{"formula": "Ag3 Cu3 Sn2", "sg": "Pmm2", "case": "-1% equibiaxial strain in (001)", "xc": "DFT-PBEsol", "density of states within about 0.2 eV of the Fermi level [states/eV per atom]": 0.279, "energy relative to the unstrained cell [meV/atom]": 1.302, "mean in-plane stress, positive in tension [GPa]": -0.897}
{"formula": "Ga2 In1 N3", "sg": "P-3m1", "xc": "GLLB-SC", "calculated band gap [eV]": 1.70}
{"formula": "Mn1 O6 Zn5", "sg": "P3m1", "xc": "rigid-ion Morse (force field)", "lowest optical phonon at the zone centre (negative if imaginary) [cm⁻¹]": 48.77}
{"formula": "Hf2 Mo1", "sg": "P-3m1", "case": "at p = 1 GPa", "xc": "DFT-PBE", "density of states within about 0.2 eV of the Fermi level [states/eV per atom]": 1.114}
{"formula": "CoHg5O6", "sg": "P3m1", "xc": "DFT-PBEsol", "density of states within about 0.4 eV of the Fermi level [states/eV per atom]": 0.310, "spin polarisation near the Fermi level [%]": -64.87, "largest spin moment on one atom [μB]": 2.605}
{"formula": "Ga1 In1 N4 Sc1 Y1", "sg": "P2/m", "case": "-1.6% axial strain in the [100] direction", "xc": "DFT-PBEsol", "remark": "doubtful: the gap is so narrow that the bands may be inverted", "hole mass (harmonic mean over directions) [m_e]": 0.521}
{"formula": "ordered Sn0.75Ge0.25O2", "sg": "C2/m", "case": "-1.6% axial strain in the [010] direction", "xc": "DFT-PBEsol", "calculated smallest direct gap [eV]": 1.003}
{"formula": "As1 Au1 K2", "sg": "Cmcm", "case": "+1% equibiaxial strain in (001)", "xc": "PET-MAD-S 1.6 (machine-learned potential)", "energy relative to the unstrained cell [meV/atom]": 0.807, "mean in-plane stress, positive in tension [GPa]": 0.430}
{"formula": "Hf2 Rh1 V1", "sg": "Cmmm", "xc": "DFT-PBEsol", "remark": "doubtful", "energy relative to the P4/mmm order with 33% unlike pairs [meV/atom]": 14.90}
{"formula": "Ge3 Si1 Sn2", "sg": "P3m1", "xc": "DFT-PBEsol", "density of states within about 0.2 eV of the Fermi level [states/eV per atom]": 0.071}
{"formula": "Al2 Lu1 O6 Sc1", "sg": "P-3m1", "xc": "DFT-PBE", "volume [Å³ per atom]": 10.9}
{"formula": "Si4 Ta1 Ti1", "sg": "Amm2", "xc": "DFT-PBEsol", "volume [Å³ per atom]": 14.3}
{"formula": "Au2 C2 Mg1", "sg": "P-3m1", "xc": "PET-OMat-S (machine-learned potential)", "lowest optical phonon at the zone centre (negative if imaginary) [cm⁻¹]": -122.5}
{"formula": "ordered InTe0.5Se0.5", "sg": "R3m", "xc": "revPBE+D3(BJ)", "volume [Å³ per atom]": 31.6}
{"formula": "ordered Ba0.5Ca0.5Si2", "sg": "P2/m", "xc": "PET-OMAD-S (machine-learned potential)", "bulk modulus [GPa]": 57}
{"formula": "Mn1 N2 Ta1", "sg": "P-6m2", "xc": "WC", "remark": "not the ground state", "net magnetic moment [μB per atom]": 0.50}
{"formula": "Bi1 O6 Sn2 Ta1", "sg": "R-3", "xc": "vdW-DF-cx", "hole mass (harmonic mean over directions) [m_e]": 0.553}
{"formula": "As1 In6 P5", "sg": "Cm", "case": "+1% axial strain in the [001] direction", "xc": "PET-MAD-S 1.6 (machine-learned potential)", "volume [Å³ per atom]": 26.3}
{"formula": "Al4 Cu1 Ru1", "sg": "Cmmm", "case": "-1% equibiaxial strain in (100)", "xc": "PET-MAD-S 1.6 (machine-learned potential)", "volume [Å³ per atom]": 13.7}
{"formula": "w-BN", "sg": "P63mc", "xc": "DFT-PBE", "elastic Debye temperature [K]": 1893, "experiment": "Debye temperature 1460 K (w-BN (wurtzite))"}
{"formula": "zinc-blende boron arsenide", "xc": "DFT-PBE", "mean electronic relative permittivity": 9.863}
{"formula": "Co1 Ni1 Pt2 Si4", "sg": "Pm", "xc": "DFT (r2SCAN)", "formation energy [eV per atom]": -0.60}
{"formula": "K1 Ni3 O12 V4", "sg": "R-3", "xc": "DFT (r2SCAN)", "net magnetic moment [μB per atom]": 0.15}
{"formula": "Hf3 Nb2 S10", "sg": "I4/mmm", "xc": "DFT (LDA)", "calculated band gap [eV]": 0.00}